DFT results

Calculations on orthorhombic Mg₃WN₄ (Pmn2₁) (temperature: 300, mass of: W, mass: 24.3) with Boltzmann equation in r2SCAN, with W's mass set to 24.3 yield a relative coherence contribution to the lattice thermal conductivity at room temperature (BTE, r2SCAN, one element's mass changed) of 1.00 %, a Γ_4ph/Γ_total of heat-carrying phonons at room temperature (r2SCAN, BTE, mass of one element changed) of 3.0 %, a κ-weighted median phonon MFP at room temperature with mass substitution on one element (Boltzmann transport, r2SCAN meta-GGA) of 136.8 nm, a lattice thermal conductivity along the a axis at room temperature from the Boltzmann transport equation in r2SCAN with the atomic mass of one element changed of 44.37 W/(m·K), a κ_l,b (300 K, BTE, r2SCAN, mass substitution on one element) of 40.05 W/(m·K) and a r²SCAN Boltzmann transport lattice thermal conductivity κ_lat along c at room temperature with an artificial mass for one element of 47.23 W/(m·K). With r2SCAN+rVV10, we obtain for Bi2GeTe4 (R-3m) a ρ of 7.31 g cm⁻³, an E_hull (compound itself excluded from the hull) of 22 meV per atom and an E_coh per atom of 2.93 eV atom⁻¹. When Bi2GeTe4 (R-3m) is measured, the density is 7.512 g/cm³ (trigonal, X-ray density).